Calculated properties

[DD-PBE0 on HSE06 geometries] α-GaN, (Mg_Ga–Mg_Ga) defect complex, charge -1, spin 1/2, about Cs symmetry, nucleus: Ga with 4 N at 1.93 to 1.96 Å, 4.96 Å from the atom with the most spin, mean of 2 alike (remark: the isotropic part lacks core polarization): isotropic hyperfine parameter a(⁶⁹Ga) = -8.89 MHz, b(⁶⁹Ga) (axial hf term, A∥ = a + 2b) = 1.65 MHz
[hybrid DFT (HSE06)] monoclinic Ga2O3, (Mg_Ga–Mg_Ga) defect complex, charge +1, spin 3/2, on the Ga site with 6 O at a mean 2.00 Å and the Ga site with 6 O at a mean 2.00 Å, about C1 symmetry, nucleus: Ga with 4 O at 1.81 to 1.91 Å, 3.63 Å from the atom with the most spin (remark: the isotropic part lacks core polarization): isotropic hyperfine parameter a(⁶⁹Ga) = -26.9 MHz, b(⁶⁹Ga) (axial hf term, A∥ = a + 2b) = 0.75 MHz